First-principles data

InGaZnO4 in a low-density amorphous state at 4.75 g/cm³, O atom (of those within 4 Å) whose 1s level changes most at interstitial H (charge -1)
functional: LAK ΔSCF on r²SCAN geometries
remark: not checked against measurements; a learned potential made the glass; without the cell's charged background, about 0.2 eV higher per unit of positive charge; some sites aren't minima in HSE06; some sites include a lasting rearrangement of the glass; most sites probably have a lower form
core-level O 1s binding-energy shift (relative to its element's mean in the defect-free film, mean over 32 sites): -0.44 eV
core-level O 1s binding-energy shift (relative to its element's mean in the defect-free film, lowest of 32 sites): -1.30 eV
core-level O 1s binding-energy shift (relative to its element's mean in the defect-free film, highest of 32 sites): 0.69 eV
core-level O 1s binding-energy shift (relative to its element's mean in the defect-free film, mean over the 3 sites where it's bonded to 2 Ga and 1 Zn): 0.06 eV
core-level O 1s binding-energy shift (relative to its element's mean in the defect-free film, mean over the 3 sites where it's bonded to 2 In and 1 Ga): -0.52 eV
core-level O 1s binding-energy shift (relative to its element's mean in the defect-free film, mean over the 3 sites where it's bonded to 2 In and 2 Ga): 0.18 eV